With r2SCAN+rVV10, we obtain for orthorhombic cobalt titanium tungsten sulfide (CoTiW2S6) [Cmcm] a formation energy from the elements of -0.98 eV per atom.
Calculations on Nb2InSn [P2/m] with r2SCAN meta-GGA yield a formation energy from the elements of -0.12 eV per atom.
With r2SCAN meta-GGA, we obtain for tetragonal ZrTi3Mn4Fe4 intermetallic [P-4m2] a formation energy from the elements of -0.14 eV per atom.
With r2SCAN meta-GGA, we obtain for ZrFeSb [F-43m] (no spin) a formation energy from the elements of -0.30 eV per atom.
With r2SCAN meta-GGA, we obtain for tetragonal Fe4Al9 intermetallic [I4/mmm] a formation energy from the elements of -0.20 eV per atom.
Calculations on Ge3Se4 [Fd-3m] with r2SCAN+rVV10 yield a formation energy from the elements of -0.13 eV per atom.
Calculations on monoclinic scandium zirconium nitride (Sc4ZrN2) [C2/m] with r2SCAN meta-GGA yield a formation energy from the elements of -1.24 eV per atom.
With r2SCAN+U, we obtain for rhombohedral lanthanum cobalt indium oxide (LaCoInO5) [R-3] a formation energy from the elements of -2.15 eV per atom.
Calculations on GaAl3O6 [I41/amd] with r2SCAN+rVV10 yield a formation energy from the elements of -3.06 eV per atom.
With r2SCAN meta-GGA, we obtain for triclinic Ge3MoN3 [P-1] a formation energy from the elements of -0.20 eV per atom.
Calculations on orthorhombic barium strontium yttrium sulfide (BaSrY2S5) [Cmcm] with r2SCAN meta-GGA yield a formation energy from the elements of -2.44 eV per atom.
Calculations on triclinic CaNb4Pd2 intermetallic [P1] with r2SCAN meta-GGA yield a formation energy from the elements of -0.27 eV per atom.